First-principles data

Within rev-vdW-DF2//r2SCAN+rVV10, the reaction [C4H9S]* + Ru(cymene)(chd) → [C4H9S]Ru(cymene)* + chd (Ru(cymene)(chd) = (1,3-cyclohexadiene)(p-cymene)ruthenium) at a full inhibitor layer of butanethiol (bound by BuSH → C4H9S* + ½ H2; 5.6 per nm²) on bare TiN(100) slab (1.78 nm² cell) (remark: not checked against measurements; from a constrained structure, not a true saddle; its electronic state is in doubt; the reference layer relaxed to a lower form) is found to have an energy of the transition state with respect to the separated reactants of 6.47 eV and a ΔE‡ (from the adsorbed state) of 6.96 eV.
The reaction [C4H9S]* + Hf(MeCp)2Me2 → Me* + [C4H9S]Hf(MeCp)2Me (Hf(MeCp)2Me2 = dimethylbis(methylcyclopentadienyl)hafnium) at a full inhibitor layer of butanethiol (bound by BuSH → C4H9S* + ½ H2; 6.1 per nm²), less one molecule per cell, on bare tungsten(110) (1.48 nm² cell) was studied in optB88-vdW//r2SCAN+rVV10 (remark: not checked against measurements; from a constrained structure, not a true saddle; the reference layer relaxed to a lower form), where its energy of the transition state with respect to the separated reactants equals 5.14 eV and its ΔE‡ (from the adsorbed state) equals 6.05 eV.